{"compound": "Sr6CdSn(BO3)6", "space_group": "R-3, rhombohedral", "method": "DFT (r2SCAN)", "effective mass of electrons [m_e]": 0.60}
{"compound": "BaPtH4", "space_group": "Immm, orthorhombic", "method": "DFT (r2SCAN)", "effective mass of electrons [m_e]": 0.36}
{"compound": "Sn(NH2)2F2", "space_group": "C2/m, monoclinic", "method": "r²SCAN+rVV10", "effective mass of electrons [m_e]": 0.41}
{"compound": "CuCdF5", "space_group": "P-1, triclinic", "method": "DFT (r2SCAN)", "effective mass of electrons [m_e]": 3.70}
{"compound": "PdZrF6", "space_group": "R-3, rhombohedral", "method": "DFT (r2SCAN)", "effective mass of electrons [m_e]": 36.00}
{"compound": "C20H22Cl2N2O6PdS2", "space_group": "P-1, triclinic", "method": "r²SCAN+rVV10", "effective mass of electrons [m_e]": 7.70}
{"compound": "RbLiBrCl", "space_group": "Cmcm, orthorhombic", "method": "r²SCAN+rVV10", "effective mass of electrons [m_e]": 0.40}
{"compound": "Ra2NpS4", "space_group": "Pbam, orthorhombic", "method": "r²SCAN+rVV10", "effective mass of electrons [m_e]": 9.30}
{"compound": "Rb2HfCl4F2", "space_group": "C2/m", "method": "r²SCAN+rVV10", "effective mass of electrons [m_e]": 2.20}
{"compound": "KLiAgBr3", "space_group": "P2_1/m, monoclinic", "method": "r²SCAN+rVV10", "effective mass of electrons [m_e]": 0.45}
{"compound": "InI2Br", "space_group": "P-1", "method": "r²SCAN+rVV10", "effective mass of electrons [m_e]": 1.00}
{"compound": "Sr2CeTaO6", "space_group": "P2_1/c, monoclinic", "method": "r²SCAN+U", "effective mass of electrons [m_e]": 1.00}